First-principles data

Compound; Symmetry; Functional; Remark; Result
L10 CdPt; -; r2SCAN; not checked against measurements; contribution of open sheets to the total Fermi surface area 100 %
tetragonal CaAl4; I4/mmm; r2SCAN; not checked against measurements; "contribution of closed hole sheets to the total Fermi surface area 47 %; contribution of open sheets to the total Fermi surface area 39 %; contribution of closed electron sheets to the total Fermi surface area 14 %"
LaOs2Si2; I4/mmm; r2SCAN; not checked against measurements; "contribution of closed hole sheets to the total Fermi surface area 91 %; contribution of closed electron sheets to the total Fermi surface area 9 %"
hexagonal Be2Hf; P6/mmm; r2SCAN; "not checked against measurements; the lattice has imaginary phonons at 295 K in one or more functionals"; "contribution of open sheets to the total Fermi surface area 85 %; contribution of closed hole sheets to the total Fermi surface area 15 %"
MgNi2Sn; Fm-3m; r2SCAN; not checked against measurements; "contribution of open sheets to the total Fermi surface area 88 %; contribution of closed hole sheets to the total Fermi surface area 12 %"
tetragonal Co2HfSi2; I4/mmm; r2SCAN; not checked against measurements; "contribution of closed electron sheets to the total Fermi surface area 51 %; contribution of closed hole sheets to the total Fermi surface area 49 %"
L12 Cu3Pt; -; r2SCAN; not checked against measurements; "contribution of closed hole sheets to the total Fermi surface area 98 %; contribution of closed electron sheets to the total Fermi surface area 2 %"
CsCl-type ruthenium monosilicide; -; r2SCAN; not checked against measurements; "contribution of closed electron sheets to the total Fermi surface area 71 %; contribution of closed hole sheets to the total Fermi surface area 28 %"
tetragonal Pt2LuSi2; I4/mmm; r2SCAN; "not checked against measurements; the lattice has imaginary phonons at 295 K in one or more functionals"; "contribution of open sheets to the total Fermi surface area 74 %; contribution of closed hole sheets to the total Fermi surface area 25 %"
C40 niobium disilicide; P6222; r2SCAN; not checked against measurements; "contribution of open sheets to the total Fermi surface area 84 %; contribution of closed hole sheets to the total Fermi surface area 16 %"
hexagonal Ag5Sr; P6/mmm; r2SCAN; not checked against measurements; "contribution of open sheets to the total Fermi surface area 56 %; contribution of closed electron sheets to the total Fermi surface area 33 %; contribution of closed hole sheets to the total Fermi surface area 11 %"
B27 titanium monosilicide; -; r2SCAN; not checked against measurements; "contribution of closed electron sheets to the total Fermi surface area 57 %; contribution of closed hole sheets to the total Fermi surface area 43 %"
orthorhombic copper disulphide (CuS2); Pnnm; r2SCAN; not checked against measurements; "contribution of open sheets to the total Fermi surface area 88 %; contribution of closed hole sheets to the total Fermi surface area 12 %"
monoclinic AlAu; P21/m; r2SCAN; not checked against measurements; contribution of open sheets to the total Fermi surface area 100 %
tetragonal Pd5MgP; P4/mmm; r2SCAN; not checked against measurements; "contribution of open sheets to the total Fermi surface area 78 %; contribution of closed electron sheets to the total Fermi surface area 4 %; contribution of closed hole sheets to the total Fermi surface area 18 %"
CrB-type ZrAl; Cmcm; r2SCAN; not checked against measurements; "contribution of open sheets to the total Fermi surface area 75 %; contribution of closed hole sheets to the total Fermi surface area 24 %"